## Ir$_{10}$MoV [Imm2]
r2SCAN results
density of states within about 0.4 eV of the Fermi energy: 0.819 states/eV per atom

## Pt$_2$WMoNbSi$_6$ [P1]
HSE06 results
remark: doubtful: the average over energy may be far from the value at the Fermi level itself, and can even change the other way
density of states within about 0.4 eV of the Fermi energy: 0.351 states/eV per atom

## CoTaSe$_5$ [Cmcm], uniaxially strained by +1.5% along [100]
HSE06 results
density of states within about 0.4 eV of the Fermi energy: 0.338 states/eV per atom

## CrWSi$_4$C$_6$ [P3m1]
AM05 results
density of states within about 0.4 eV of the Fermi energy: 0.284 states/eV per atom
spin polarisation near the Fermi level: 16.88 %
maximum local spin moment: 1.546 Bohr magnetons

## HfTi3Se8 [C2/m], +0.75% biaxial strain in the (001) plane
GFN1-xTB (tight binding) results
remark: doubtful: it relaxed to a cell whose proportions differ from the given one's by over 8%
density of states within about 0.4 eV of the Fermi energy: 1.648 states/eV per atom
strain energy per atom: 0.734 meV per atom
average in-plane stress (σ$_{xx}$ + σ$_{yy}$)/2 (tensile > 0): 0.889 GPa

## V$_5$MnB$_8$ [C2], (100) biaxial strain, ε = -1%
r2SCAN results
density of states within about 0.4 eV of the Fermi energy: 0.354 states/eV per atom
spin polarisation near the Fermi level: 3.31 %

## Pd$_3$LiSr$_3$ [Cmcm], shear strain of +1.8% between the [010] and [100] directions
LDA results
density of states within about 0.4 eV of the Fermi energy: 0.416 states/eV per atom

## MoVF$_6$ [P4/mmm], P4/mmm ordering, 67% unlike pairs
N12 results
density of states within about 0.4 eV of the Fermi energy: 0.902 states/eV per atom
spin polarisation near the Fermi level: 23.90 %
maximum local spin moment: 2.048 Bohr magnetons

## LiNi2 [Pnma], on the lattice of MgNi2
AM05 results
density of states within about 0.4 eV of the Fermi energy: 1.311 states/eV per atom
spin polarisation near the Fermi level: -53.60 %
maximum local spin moment: 0.503 Bohr magnetons

## TaSeS [P$\bar{3}$m1]
rev-vdW-DF2 results
density of states within about 0.4 eV of the Fermi energy: 0.487 states/eV per atom

## Hf$_2$S$_2$TeSe [Imm2], with the lattice vectors of Re$_2$S$_2$TeSe
r2SCAN results
density of states within about 0.4 eV of the Fermi energy: 0.188 states/eV per atom

## MnPd10 [C2/m]
PBEsol results
density of states within about 0.4 eV of the Fermi energy: 1.421 states/eV per atom
spin polarisation near the Fermi level: 9.75 %
maximum local spin moment: 3.791 Bohr magnetons

## SnIn$_7$Au$_4$Rh$_2$ [Pm]
PBEsol results
density of states within about 0.4 eV of the Fermi energy: 0.389 states/eV per atom

## HfVNi4 [Pmmn]
PBEsol results
density of states within about 0.4 eV of the Fermi energy: 0.729 states/eV per atom

## PtPdTi$_{10}$ [C2/m]
HSE06 results
density of states within about 0.4 eV of the Fermi energy: 0.826 states/eV per atom

## In$_4$Au$_5$AgSb$_4$ [P$\bar{1}$], at 6 gigapascals
revTPSS results
density of states within about 0.4 eV of the Fermi energy: 0.358 states/eV per atom

## VWO$_4$ [I4$_1$md], uniaxially strained by -1.5% along [100]
WC results
density of states within about 0.4 eV of the Fermi energy: 0.393 states/eV per atom

## Cu$_2$Co [P2$_1$/m]
r2SCAN results
remark: not the ground state
density of states within about 0.4 eV of the Fermi energy: 0.641 states/eV per atom
maximum local spin moment: 1.752 Bohr magnetons

## TiW$_3$S$_6$Te$_2$ [Imm2]
HSE06+D3(BJ) results
density of states within about 0.4 eV of the Fermi energy: 0.171 states/eV per atom

## La$_8$P$_4$Se$_2$S [C2/m]
HSE12+SOC results
density of states within about 0.4 eV of the Fermi energy: 0.366 states/eV per atom

## TiHfC [R3m]
PBEsol results
density of states within about 0.4 eV of the Fermi energy: 0.460 states/eV per atom

## IrO$_2$ [Pa$\bar{3}$]
r2SCAN+rVV10 results
density of states within about 0.4 eV of the Fermi energy: 0.620 states/eV per atom

## PtCoBa$_2$N [P4/mmm], at 2 gigapascals
HISS results
density of states within about 0.4 eV of the Fermi energy: 0.056 states/eV per atom
maximum local spin moment: 1.754 Bohr magnetons

## CrW$_2$Te$_4$Se$_2$ [P3m1], FM ordering
r2SCAN+rVV10 results
density of states within about 0.4 eV of the Fermi energy: 0.367 states/eV per atom
spin polarisation near the Fermi level: 38.38 %
maximum local spin moment: 2.839 Bohr magnetons